Computed values

rev-vdW-DF2 gives the band of the O-H stretch of hydrogen-bonded OH bonded to Si (the lower in wavenumber of 2 such; one mode per cell) at the reacting site before the step O-H* + Hf(NEtMe)4 → O-Hf(NEtMe)3* + HNEtMe on a-SiO2 with 4.1 surface OH sites per nm² (1.5 nm² surface cell) (remark: not checked against measurements; one small patch, and a learned potential made the glass) an IR band intensity per simulation cell (electric field along the surface normal) of 0.0 km/mol. PBEsol gives the band of the antisymmetric deformation of SiH3 bonded to Ge (2 modes per cell) at the reacting site before the step SiH3* → SiH* + H2(g) (at two bonded surface atoms (Ge-SiH3 and Ge-H)) on otherwise H-terminated Ge(110) (1.4 nm² surface cell) (remark: not checked against measurements) an IR band intensity per simulation cell (electric field along the surface normal) of 3.2 km/mol. PBEsol predicts that the band of the rock of CH3 bonded to C (the lower in wavenumber of 2 such; 2 modes per cell) at the reacting site after the step N-H* + Hf(MeCp)2Me(OMe) → N-Hf(MeCp)2(OMe)* + CH4 on β-Si3N4(0001) covered with NH2 (6.0 nm⁻²) and NH (6.0 nm⁻²) (1.5 nm² surface cell) (remark: not checked against measurements; the product may have lower forms) has an IR band intensity per simulation cell (electric field along the surface normal) of 0.4 km/mol. rev-vdW-DF2 predicts that the band of the antisymmetric Si-Cl stretch of Cl bonded to Si (one mode per cell) at the reacting site after the step Si-H* + Si(nPr)Cl3 → Si-Si(nPr)Cl2* + HCl on H-passivated Si(100)-2×1 surface made up of H–Si–Si–H dimers (1.2 nm² surface cell) (remark: not checked against measurements; the product may have lower forms) has an IR band intensity per simulation cell (electric field along the surface normal) of 3.6 km/mol. PBEsol predicts that the band of the bend of OH bonded to two Al (the 4th highest in wavenumber of 4 such; one mode per cell) at the reacting site after the step O-H* + O-HfCl3* → (O)2HfCl2* + HCl (earlier: HfCl4 binds at O-H and loses Cl as HCl) on hydroxylated α-Al2O3(0001) surface with 15.3 bridging OH groups per nm² (1.4 nm² surface cell) (remark: not checked against measurements; the product may have lower forms; less sure, as it couples to atoms that were held; rough, from few k-points) has an I_IR per cell (in-plane, x + y) of 240 km/mol.